Calculated properties

DFT-LDA predicts that tetragonal SrPbN2 [I-42d, tetragonal] (remark: doubtful: it includes the strain energy of another functional's geometry) has a formation energy of -0.2 eV/atom.
DFT-LDA gives orthorhombic Cs2PtI2Br2 [Pmm2, orthorhombic] (remark: doubtful: it includes the strain energy of another functional's geometry) a formation energy of -1.3 eV/atom.
vdW-DF3-opt1 predicts that orthorhombic ordered Mo0.5W0.5Ge2 [Cmmm, orthorhombic] has a formation energy of -0.1 eV/atom.
hybrid DFT (HSE06) predicts that orthorhombic ordered Cs0.5Rb0.5Li2As [Pmm2, orthorhombic] has a formation energy of -0.7 eV/atom.